PtSO$_{4}$ in No. 15
functional: hybrid DFT (HSE06)
calculated band gap: 3.66 eV

Ag$_{2}$P$_{3}$ in No. 12
functional: DD-r²SCANH with spin-orbit coupling
calculated band gap: 0.98 eV

Ca2Zr7O16 in R-3
functional: hybrid DFT (HSE06)
calculated band gap: 5.49 eV

LiCl in P63mc
functional: r²SCAN+rVV10
calculated band gap: 6.64 eV
lab value: LiCl (phase not stated): band gap = 9.4 eV (minimum gap)

YMoN3 in Pna21
functional: DD-r²SCANH with spin-orbit coupling
calculated band gap: 1.98 eV

chalcopyrite LiInTe2 in I-42d
functional: hybrid DFT (HSE06)
calculated band gap: 2.32 eV
lab value: band gap = 1.46 eV (chalcopyrite)

orthorhombic GeS$_{2}$ in No. 43
functional: HSE06+D3
calculated band gap: 3.56 eV
lab value: GeS2 (phase not stated): band gap = 3.4 eV

cubic perovskite MoBaO$_{3}$ in No. 221
functional: DFT (r2SCAN)
calculated band gap: 0.00 eV

TiSc$_{2}$O$_{5}$ in No. 62
functional: hybrid DFT (HSE06)
calculated band gap: 4.90 eV

Rb2SnO2 in P-1
functional: r²SCAN+rVV10
calculated band gap: 1.73 eV

Sc2WO6 in P42/mnm
functional: DD-r²SCANH with spin-orbit coupling
calculated band gap: 4.42 eV

pyrochlore Lu$_{2}$Ge$_{2}$O$_{7}$
functional: DD-RSH-CAM with spin-orbit coupling
calculated band gap: 6.66 eV

Zn$_{5}$Te$_{4}$Se in No. 82
functional: DD-r²SCANH with spin-orbit coupling
calculated band gap: 2.22 eV

γ-PbGe$_{4}$O$_{9}$
functional: DD-r²SCANH with spin-orbit coupling
calculated band gap: 6.05 eV

SnGeSe$_{2}$ in No. 26
functional: hybrid DFT (HSE06)
calculated band gap: 1.13 eV

CaLi$_{2}$GeO$_{4}$ in No. 121
functional: r²SCAN+rVV10
calculated band gap: 5.07 eV